LC-ωPBE-D3(BJ)/SMD//B3LYP-D4 predicts that neutral Ga–O bond hydrolysis in GaF2(H2O)–OGa(OH)2(H2O) (Ga2O3 cluster model) in water (3 further explicit waters, in pure water, hydrolysis) (remark: this method missed its lab check; the change with temperature is unreliable; the metal has fewer neighbors than in many solids, so may react far more easily than its film; the metal may hold too few waters; ωB97M-V's barriers on metals are below measured ones; forms with a further bridge, which can be much lower, were left out) has a log10(k_Eyring/s⁻¹) per bond at 80 °C in pure water of 7.3 and a log10(k_Eyring/s⁻¹) per bond at 160 °C in pure water of 7.5.
RPBE predicts that the Σ35 (513)[11-2] symmetric tilt grain boundary in fcc Ir (remark: not checked against measurements) has a work of separation of 3.95 J/m^2.
transition-state theory on optB88-vdW//r2SCAN+rVV10 predicts that the reaction O-H* + Hf(MeCp)2Me2 → O-Hf(MeCp)2Me* + CH4 (Hf(MeCp)2Me2 = dimethylbis(methylcyclopentadienyl)hafnium) at a full inhibitor layer of acetic acid (bound by AcOH + OH* → C2H3O2* + H2O; 3.4 per nm²), less one molecule per cell, on amorphous SiO2 with 4.1 OH per nm² (1.45 nm² cell, gas at 10 Pa) (remark: not checked against measurements; an unconfirmed saddle; one patch of a glass that a learned potential made; the separated products may be too high; the slab has a lower form; with estimated vibrations) has a log10 of the site-normalized net reaction rate in s⁻¹ at 150 °C, with competing channels neglected of 0.8, a log10 of the site-normalized net reaction rate in s⁻¹ at 250 °C, with competing channels neglected of 0.0 and a log10 of the site-normalized net reaction rate in s⁻¹ at 350 °C, with competing channels neglected of -0.5.
transition-state theory on ωB97M-V//r2SCAN+rVV10 with a CCSD(T) cluster correction gives the reaction SiH4(g) + Cl* → SiH3* + HCl(g) (exchange with a surface group; the two bonds swap partners) at a surface Si atom on Cl-covered Si(001)-2×1 (2.36 nm² cell) (remark: not checked against measurements; other bonds change too) a log₁₀ of the rate of crossing the barrier from the gas, per free site, in s⁻¹, at p = 1 Torr and T = 400 °C of -11.6, a log₁₀ of the rate of crossing the barrier from the gas, per free site, in s⁻¹, at p = 1 Torr and T = 600 °C of -8.2, a log₁₀ of the rate of crossing the barrier from the gas, per free site, in s⁻¹, at p = 1 Torr and T = 800 °C of -6.0 and a log₁₀ of the rate of crossing the barrier from the gas, per free site, in s⁻¹, at p = 1 Torr and T = 1000 °C of -4.4.